Calculated properties

We ran r2SCAN+rVV10 and r2SCAN on AgC12N2H8Cl (C2) (remark: signs depend on the cell's orientation) and found that its piezoelectric tensor component e14 is -0.02 C m⁻², its piezoelectric tensor component e16 is -0.02 C m⁻², its piezoelectric tensor component e21 is 0.01 C m⁻², its piezoelectric tensor component e22 is 0.21 C m⁻², its piezoelectric tensor component e23 is 0.14 C m⁻² and its piezoelectric tensor component e25 is -0.03 C m⁻².
We ran r2SCAN+U and HSE06 on Al2 Ga1 O6 V1 (R3) (remark: signs depend on the cell's orientation) and found that its piezoelectric tensor component e11 is -0.64 C m⁻², its piezoelectric tensor component e14 is 0.11 C m⁻², its piezoelectric tensor component e15 is 0.61 C m⁻², its piezoelectric tensor component e22 is -0.04 C m⁻², its piezoelectric tensor component e31 is 0.31 C m⁻² and its piezoelectric tensor component e33 is 0.90 C m⁻².
When α-PtO2 (P6_3mc) is calculated with r2SCAN+rVV10 and r2SCAN (remark: signs depend on the cell's orientation), the piezoelectric tensor component e15 is 0.11 C m⁻², the piezoelectric tensor component e31 is 0.03 C m⁻² and the piezoelectric tensor component e33 is -0.04 C m⁻².
We ran r2SCAN+rVV10 and r2SCAN on Cu6 Nb1 Ta1 Te8 (P-4m2) (remark: signs depend on the cell's orientation) and found that its piezoelectric tensor component e15 is -0.10 C m⁻² and its piezoelectric tensor component e31 is -0.10 C m⁻².
We ran r2SCAN+rVV10 and r2SCAN on ordered WTe0.5Se1.5 (P3m1) (remark: signs depend on the cell's orientation) and found that its piezoelectric tensor component e15 is -0.03 C m⁻², its piezoelectric tensor component e22 is 0.03 C m⁻², its piezoelectric tensor component e31 is -0.02 C m⁻² and its piezoelectric tensor component e33 is -0.15 C m⁻².
We ran r2SCAN+U and HSE06 on O5 Sc1 Ti2 (Cc) (remark: signs depend on the cell's orientation) and found that its piezoelectric tensor component e11 is -0.25 C m⁻², its piezoelectric tensor component e12 is -0.27 C m⁻², its piezoelectric tensor component e13 is 0.07 C m⁻², its piezoelectric tensor component e15 is -0.12 C m⁻², its piezoelectric tensor component e24 is 0.09 C m⁻² and its piezoelectric tensor component e26 is -0.43 C m⁻².
When Mg2 Mn1 O6 W1 (R3) is calculated with r2SCAN+U and HSE06 (remark: signs depend on the cell's orientation), the piezoelectric tensor component e11 is 0.38 C m⁻², the piezoelectric tensor component e14 is -0.35 C m⁻², the piezoelectric tensor component e15 is 0.86 C m⁻², the piezoelectric tensor component e22 is 0.25 C m⁻², the piezoelectric tensor component e31 is 0.41 C m⁻² and the piezoelectric tensor component e33 is 0.72 C m⁻².
We ran r²SCAN on La4 O13 Si3 Sr1 (P6_3) (remark: signs depend on the cell's orientation) and found that its piezoelectric tensor component e14 is -0.04 C m⁻², its piezoelectric tensor component e15 is 0.08 C m⁻², its piezoelectric tensor component e31 is 0.19 C m⁻² and its piezoelectric tensor component e33 is 0.05 C m⁻².
We ran r2SCAN+U+rVV10 and HSE06 on F6 In1 Sn1 V1 (P1) (remark: signs depend on the cell's orientation) and found that its piezoelectric tensor component e21 is -0.01 C m⁻², its piezoelectric tensor component e22 is -0.24 C m⁻², its piezoelectric tensor component e23 is 0.04 C m⁻², its piezoelectric tensor component e24 is 0.00 C m⁻², its piezoelectric tensor component e25 is 0.26 C m⁻² and its piezoelectric tensor component e26 is 0.19 C m⁻².
When Ba2 Bi1 Ca2 S1 Sb1 (I4mm) is calculated with r2SCAN+rVV10 and r2SCAN (remark: signs depend on the cell's orientation), the piezoelectric tensor component e15 is 0.00 C m⁻², the piezoelectric tensor component e31 is 0.00 C m⁻² and the piezoelectric tensor component e33 is -0.06 C m⁻².
We ran r²SCAN on Na1 P2 S6 Sb1 (P2_1) (remark: signs depend on the cell's orientation) and found that its piezoelectric tensor component e14 is 0.15 C m⁻², its piezoelectric tensor component e16 is -0.20 C m⁻², its piezoelectric tensor component e21 is -0.25 C m⁻², its piezoelectric tensor component e22 is -0.52 C m⁻², its piezoelectric tensor component e23 is -0.28 C m⁻² and its piezoelectric tensor component e25 is 0.09 C m⁻².
We ran r2SCAN+rVV10 and r2SCAN on Br7 S1 Ta3 (Cm) (remark: signs depend on the cell's orientation) and found that its piezoelectric tensor component e11 is -0.09 C m⁻², its piezoelectric tensor component e12 is 0.10 C m⁻², its piezoelectric tensor component e13 is -0.01 C m⁻², its piezoelectric tensor component e15 is -0.03 C m⁻², its piezoelectric tensor component e24 is -0.05 C m⁻² and its piezoelectric tensor component e26 is 0.10 C m⁻².